Computed values

compound & space group & system & functional & remark & highest optical phonon frequency at Γ [1/cm] \\
\hline
Ti4GaSn & P-6m2 & -4.5% biaxial strain in the (11-20) plane & HSE12s & without LO-TO splitting & 377 \\